Calculated properties

| Compound | Case | Functional | Remark | Mean energy of the Se p level in the conduction band above the valence band edge [eV] | Bottom of the Se p level in the conduction band (above the valence band edge) [eV] | top of the Se p level in the conduction band above the valence band edge [eV] | Filling fraction of the Se p level lying in the CB [%] | Share on Se of the Se p level in the conduction band [%] |
|---|---|---|---|---|---|---|---|---|
| bulk SnO₂ (P42/mnm) in which Se substitutes for 4.17 mol% of the Sn (dopant density 1.1×10²¹ cm⁻³) | non-SOC calculation, ordered array of neutral impurities, host at its undoped r2SCAN lattice constants | LAK on r2SCAN geometries | not checked against measurements | 4.70 | 4.56 | 5.06 | 0.0 | 39 |